Computed values

Calculations on PbMg₅Ge₆O₁₈ (P1) (middle impurity pair) with r2SCAN (remark: doubtful: the reference from which the result counts may be unsound) yield an interaction energy of the pair (negative for attraction) of -1.338 eV.